DFT results

Ta6Pt7 (R-3m, no. 166) by PBEsol → density of states within about 0.4 eV of the Fermi energy 0.772 states/eV per atom, VRH shear modulus G 83.73 GPa, Young's modulus (Voigt–Reuss–Hill average) 227.6 GPa, elastic modulus C11 481.1 GPa, elastic modulus C12 192.7 GPa, elastic modulus C13 149.6 GPa